Simulation summary

WY2O6 (P42/mnm), Ca dopant on an Y site (Ca_Y), 1 in 8 by DFT-PBEsol (remark: doubtful) => substitution energy 3.5 eV
Cr2Ti (Fd-3m), Mo dopant on a Cr site (Mo_Cr), 1 in 16 by DFT-r2SCAN => substitution energy 0.1 eV
LaIrCoSi2 (I-4m2), Mn substituting for Co, 1 in 5 by DFT-PBEsol => substitution energy 0.3 eV
trirutile Ta2MgO6, Ag dopant on a Mg site (Ag_Mg), 1 in 4 by DFT-r2SCAN => substitution energy 7.0 eV
Zn3Pt2Sc (P6/mmm), Ti dopant on a Sc site (Ti_Sc), 1 in 6 by DFT-HSE06 (remark: doubtful: it includes the strain energy of another functional's geometry) => substitution energy 1.1 eV
black P, substitutional Cl dopant (Cl_P), 1 in 24 by SCAN+rVV10 (remark: doubtful: it includes the strain energy of another functional's geometry) => substitution energy 1.9 eV
In2AlBSb4 (Pmm2), Si substituting for B, 1 in 4 by DFT-HSE06 => substitution energy -1.0 eV
alpha-Zn3P2, Ti dopant on a Zn site (Ti_Zn) (site 1 of 3), 1 in 24 by DFT-PBEsol => substitution energy -0.4 eV